Simulation summary

r2SCAN+rVV10 gives the reaction AsH3(g) → AsH2* + H* (dissociative adsorption; AsH2 goes to the Ge atom and H to the Sn atom) at the two atoms of one dimer (bare Ge and bare Sn) on otherwise H-covered Ge(001)-2×1 (2.56 nm² cell) (remark: this method missed its lab check on barriers; a lower path may exist) an Ea (relative to the adsorbed state) of 0.79 eV, a transition-state energy relative to the separated reactants of -0.01 eV and an Ea,rev of 1.54 eV.
r2SCAN+rVV10 predicts that the reaction AsCl3(g) → AsCl2* + Cl* (dissociative adsorption) at neighbouring atoms of two dimers in one row (bare Si and bare Si) on otherwise H-terminated Si(001)-(2×1) (2.36 nm² simulation cell) (remark: this method missed its lab check on barriers; no saddle was found; the barrier from the intact adsorbed state is unknown) has an activation energy from the start of the reaction path of 0.00 eV.